First-principles data

tetragonal Ag₆BaSe₄ (No. 139) by r2SCAN -> bulk modulus 57 GPa
cubic ZnCuY₂ (No. 225) by r2SCAN -> bulk modulus 69 GPa
tetragonal TaZr₅Sb₂ (No. 140) by r2SCAN -> bulk modulus 109 GPa
tetragonal HgCu₂O₄ (No. 141) by r2SCAN -> bulk modulus 66 GPa
rhombohedral Sn₂Ag₂Mg₂Ba (No. 166) by r2SCAN -> bulk modulus 47 GPa
tetragonal Au₄Tm (No. 87) by r2SCAN -> bulk modulus 133 GPa
orthorhombic AgLaBaS₃ (No. 63) by r2SCAN+rVV10 -> bulk modulus 52 GPa
monoclinic GaScSi (No. 12) by r2SCAN -> bulk modulus 97 GPa